compound  space group  system  theory  remark  ²⁷Al quadrupolar coupling constant [MHz]  spin-up minus spin-down electron count in the atom's Voronoi cell [electrons]
wurtzite AlN  P63mc  Mo on Al's site, charge 0, spin 1/2, about Cs symmetry, nucleus: Al with 4 N at 1.87 to 1.89 Å, 3.19 Å from the atom with the most spin, mean of 2 alike  DD-PBE0 on HSE06 geometries  the ground state is unsure  -1.89  0.004